compound & system & method & remark & core-level Hf 4f7/2 binding-energy shift (relative to the substrate's own line) [eV] \\
\hline
amorphous HfO2 with 6.7 OH per nm² & surface Hf atom (bonded to 7 O; 2.6 Å below the adsorbate-free surface's top heavy atom) beside intact adsorbed Sn(NMe2)4, coverage 0.84 per nm² & PBEsol ΔSCF on r2SCAN+rVV10 geometries & its lab check passed, but had no case like this; one small patch, and a learned potential made the glass; at best metastable, as a reacted form is lower; a bond of the surface opens; less sure for a transition metal in a compound & 0.50 \\